Sn3PtS8 (space group R-3m), neutral Pt-on-S antisite (next to 3 Sn), 24-atom cell, from the pure elements; HSE06+D3(BJ) (remark: doubtful: it includes the strain energy of another functional's geometry); formation enthalpy: 1.8 eV
Mg₅Zn₂In (space group Fmmm), neutral antisite zinc on the indium sublattice, 32-atom supercell, referenced to the pure elements; MACE-MPA-0 (machine-learned potential); formation enthalpy: 0.1 eV
SrMgPd2Ga (space group I-4m2), neutral Pd-on-Ga antisite, 25-atom cell; r2SCAN; DOS within ~0.4 eV of EF: 0.409 states/eV per atom
Cs₂PtP₂ (space group Cmcm), neutral missing cesium atom (14-fold site), 30-atom supercell, referenced to the pure elements; r2SCAN; formation enthalpy: 1.6 eV
AuIn2Sn2Sb (space group R-3m), (11-20) surface, 10.7 Å film; WC; E_vac − EF: 4.1 eV
(110) ordered Mg₀.₅Zn₀.₅Ag surface (space group Fm3̄m), 11.3 Å thick; PBEsol; γ_surf: 1.0 J/m^2
BaSiF6 (space group R-3m), (11-20) surface, 14.4 Å film; LDA; electron affinity χ: 1.6 eV
MgMnSe₂ (space group P4̄m2); CAM-B3LYP; net magnetization: 1.2 μB/atom
(110) Ir₄CoAl₅ surface (space group P4/mmm), 8.4 Å thick; HSE06 (remark: doubtful: it includes the strain energy of another functional's geometry); γ_surf: 2.3 J/m^2
(112̄0) BaSrNCl surface (space group R3m), 3.9 Å thick; HSE06; γ_surf: 0.4 J/m^2
W2Ga2Al7 (space group C2/m); r2SCAN; formation energy per atom: -0.1 eV per atom
ZrTiS4 (space group C2/m), As substituting for S (next to 2 Ti and 1 Zr), 1 in 24; HSE06+D3(BJ); theoretical largest spacing between adjacent energy levels near the Fermi level: 0.453 eV; theoretical HOMO-LUMO gap: 0.000 eV
CaYAuSn (space group F4̄3m), calcium-site zirconium, 25% Zr doping; r2SCAN; lattice parameter a: 7.361 Å; doped-site bond distance d_avg, averaged over the 8 nearest neighbours: 3.017 Å; volume change per atom: -1.745 %
La₂RuIrP₂O₂ (space group P4̄m2), neutral missing phosphorus atom, 32-atom supercell, referenced to the pure elements; PET-OMAD-S (machine-learned potential); formation enthalpy: 3.0 eV
Rb₂LiRhBr₆ (space group P3̄m1); PET-MAD-S 1.6 (machine-learned potential); formation energy per atom: -1.5 eV per atom
(010) BaN₃Cl surface (space group P2₁/m), 4.4 Å thick; PBEsol+D3; electron affinity χ: 1.9 eV
B1 NbC, niobium-site silver, 1 out of 16; r2SCAN; lattice parameter a: 4.495 Å; doped-site bond distance d_avg, averaged over the 6 nearest neighbours: 2.331 Å; volume change per atom: 0.954 %
Sr₆AsPSb₂ (space group Pmm2); HSE06; theoretical bandgap energy: 1.4 eV
(110) TiAu₂Al surface (space group P4/mmm), 4.3 Å thick; PBEsol; γ_surf: 1.3 J/m^2
Y₃MnAl₃Ge₂ (space group P6̄2m), neutral missing aluminum atom, 27-atom supercell, referenced to the pure elements; PBEsol (remark: not the ground state); formation enthalpy: 2.3 eV
InSiTe₃, ultrathin sheet; r²SCAN+D3(BJ); theoretical largest spacing between adjacent energy levels near the Fermi level: 1.117 eV; theoretical HOMO-LUMO gap: 1.117 eV
(110) Bi₂Pd surface (space group Fm3̄m), 14.3 Å thick; PBEsol; γ_surf: 0.7 J/m^2
Ba₄Pd₄LiAg₃Zn₄ (space group R3m); AM05; formation energy per atom: -0.4 eV per atom
TiCo2Si (space group Fm-3m), (110) surface, 8.0 Å film; LDA (remark: doubtful: it includes the strain energy of another functional's geometry); γ_surf: 2.2 J/m^2
(010) Cr₂Ag₂SbS₆ surface (space group C2/m), 5.4 Å thick; SevenNet-l3i5 (machine-learned potential); γ_surf: 0.4 J/m^2
Rh4Co (space group R-3m), (10-11) surface, 4.6 Å film; PBEsol; mean nearest-neighbour distance: 2.478 Å; vertical distance between the film's topmost and bottommost nuclei: 4.074 Å; closest atom–atom distance: 2.389 Å
ZrCuSiP (space group P4/nmm), neutral Si vacancy, 32-atom cell, from the pure elements; r2SCAN; formation enthalpy: 2.0 eV
K8Na3Tl13 (space group R-3m), neutral Na-on-Tl antisite (next to 4 K, 2 Na and 6 Tl), 24-atom cell; r²SCAN+SOC; DOS within ~0.4 eV of EF: 0.342 states/eV per atom
BaNb₆AgO₉ (space group Pmm2), intermediate defect pair; SevenNet-0 (machine-learned potential); defect–defect interaction energy (negative if attractive): 1.132 eV
MnPt₂Se₆ (space group C2/m), ultrathin sheet, number of layers: 1; r²SCAN+rVV10; valence band maximum below the vacuum level: 5.7 eV
D019 Ti₃In (space group P6₃/mmc), indium-site copper, 25% Cu doping; HSE06; DOS within ~0.4 eV of EF: 0.847 states/eV per atom
(112̄0) TaVN surface (space group P3m1), 7.5 Å thick; r2SCAN; theoretical bandgap energy: 0.0 eV